Simulation summary

At the DFT-LDA level, Nb2CB (R-3m, rhombohedral) shows a volume per atom of 11.3 Å3/atom. According to GGA-PBEsol, CoMnV2O7 (C2) (-3% uniaxial strain along [010]) has a volume per atom of 11.6 Å3/atom. According to GGA-PBEsol, PTaO4 (Cmmm, orthorhombic) has a volume per atom of 9.4 Å3/atom. At the DFT-LDA level, B3N2As (P63/mmc, hexagonal) shows a volume per atom of 11.7 Å3/atom. According to GGA-PBE, Sn2SSe (R-3m) has a volume per atom of 26.4 Å3/atom. At the GGA-PBEsol level, AlBN2 (P3m1, trigonal) (-4.5% isotropic strain within the (0001) plane) shows a volume per atom of 7.6 Å3/atom. According to GGA-PBE, GaAlAs2 (P3m1, trigonal) has a volume per atom of 23.6 Å3/atom. According to PET-OMat-S (machine-learned potential), Pd2CdAl3 (Fmm2) has a volume per atom of 17.4 Å3/atom. At the DFT-LDA level, In5P2Sb3 (Imm2, orthorhombic) (uniaxial [010] strain of +2%) shows a volume per atom of 30.3 Å3/atom. At the GGA-PBEsol level, Sr3HfTi2O9 (Cmmm, orthorhombic) (+2% isotropic strain within the (001) plane) shows a volume per atom of 12.9 Å3/atom. According to BLYP, In7AlN6Sb2 (Pm, monoclinic) has a volume per atom of 22.2 Å3/atom. At the MACE-MPA-0 (machine-learned potential) level, Ag2CuSn (Pm, monoclinic) shows a volume per atom of 17.8 Å3/atom.